First-principles data

Formula & Space group & Theory & Compression modulus [GPa] \\
\hline
ordered Cd0.5Hg0.5Se & No. 115 & DFT-r2SCAN & 51 \\
CaAgGe & No. 189 & PET-OMAD-S (machine-learned potential) & 63 \\